Computed values

Q: What does GGA-PBEsol give for La$_{2}$CoZnBi in P4/mmm?
A: The average DOS within approximately ±0.4 eV of the Fermi level is 0.452 states/eV per atom.

Task: estimate the r²SCAN+rVV10 result for a neutral nickel-on-copper antisite defect (NiCu) (14-fold site) in YNi$_{4}$Cu$_{8}$ in C2/m (calculated in a cell of 26 atoms).
Answer: average DOS within approximately ±0.4 eV of the Fermi level 0.631 states/eV per atom

Task: estimate the RS-DDH result for Ge substituting for O in GdVO4 in I41/amd (1 in 24) (remark: doubtful).
Answer: theoretical maximum bandgap in the neighbourhood of the Fermi energy 1.945 eV

Task: estimate the HSE result for NiCu$_{4}$(1 0 1) in I4/mmm (film 9.9 angstroms in thickness).
Answer: theoretical E$_{gap}$ 0.00 eV
In the lab, bulk Cu0.8Ni0.2 (alloy) shows a band gap of 0 eV (metallic, no gap).

Task: estimate the r²SCAN50 result for S substituting for Cl in LiAgCl2 in I-42d (1 in 16) (remark: doubtful).
Answer: theoretical maximum bandgap in the neighbourhood of the Fermi energy 4.689 eV

Task: estimate the r²SCAN result for Sc$_{3}$C$_{2}$Sb in P6$_{3}$/mmc.
Answer: unit-cell parameter a 3.364 Å and c 20.34 Å

Q: What does PBEsol+DMFT give for Co$_{3}$Si(1 0 0) in Pmmn (film 4.0 angstroms in thickness)?
A: The largest local d moment surviving at long times in the paramagnet is 0.984 μ_B, the maximum short-time (τ = 0) d-shell moment is 1.655 μ_B and the effective mass enhancement is 2.440.

Q: What does revM06 give for vanadium at the zinc position in sphalerite ZnTe (12.5% V-doped)?
A: The net spin magnetic moment per cell is 3 μ_B and the largest local spin magnetic moment μ$_{spin}$ is 2.687 μ_B.

Q: What does GGA-PBEsol give for a neutral arsenic-on-sulfur antisite defect (AsS) (site 1 of 2) in Y$_{6}$BiAs$_{2}$S$_{3}$ in P-1 (vs. pure elements, 36 atoms/cell)?
A: The formation energy is 1.08 eV.

Q: What does GGA-PBEsol give for Rb$_{2}$Cd$_{2}$OSe$_{2}$(0 1 0) in C2/m (film 8.5 angstroms in thickness)?
A: The electron affinity is 3.00 eV.

Q: What does HSE give for a thin film exposing the (10-10) face of Ca$_{3}$Mg$_{3}$In$_{2}$Ga (thickness: approx. 14 Å, indexing: ordered cell, substitution: Sr for outermost Ca)?
A: The work function is 2.94 eV.

Q: What does r²SCAN+D4 give for a neutral Ga vacancy (site 2 of 5) in Ga5AlP5Sb in Pmm2 (24-atom cell, from the pure elements)?
A: The formation energy is 4.65 eV.

Task: estimate the MACE-MPA-0 (machine-learned potential) result for a neutral Se vacancy (site 2 of 3) in Ba2Se3S in P1 (36-atom cell, from the pure elements).
Answer: formation energy 0.63 eV

Task: estimate the r²SCAN result for a neutral K vacancy (site 2 of 2) in K2TlSbCl6 in R3 (30-atom cell, from the pure elements).
Answer: formation energy 4.33 eV

Q: What does r²SCAN give for Sr$_{2}$RhGa in R3m?
A: The average DOS within approximately ±0.2 eV of the Fermi level is 0.674 states/eV per atom.

Task: estimate the GGA-PBEsol result for the (110) surface of MgNbPt2 in P4/mmm (4.0 Å film).
Answer: average DOS within approximately ±0.2 eV of the Fermi level 0.794 states/eV per atom